Calculated properties

crystal, case, method, remark, result
V_O + H near the interface of amorphous HfO2 on single-layer MoS2, "a-HfO2 side of interface 1, d = 1.1 Å", HSE06+D3(BJ), one site in one model; one charge is only metastable; the passivant doesn't stay bonded at the defect; includes a wider rearrangement of the stack; a broken-symmetry spin state; this method missed its lab check, "E(+1/0) − Ev, 1L-MoS2 3.25 eV"
V_O–2H complex near the a-Al2O3/monolayer MoS2 interface, "a-Al2O3 side of interface 1, d = 1.5 Å", HISS, one site in one model; the passivant doesn't stay bonded at the defect; includes a wider rearrangement of the stack; an unsure charge correction; the same calculation in HSE06 missed its lab check, "E(+4/+2) − Ev, 1L-MoS2 1.90 eV"
interstitial hydrogen near the interface between amorphous SiO2 and monolayer MoS2, "at a depth of 0.4 Å inside the single-layer MoS2 measured from interface 2, with 1 O bond(s) in the +1 charge state and 1 S bond(s) in the -1 charge state", HISS, one site in one model; a metastable level in HSE06; the same calculation in HSE06 missed its lab check, "E(0/-1) − Ev, 1L-MoS2 1.87 eV"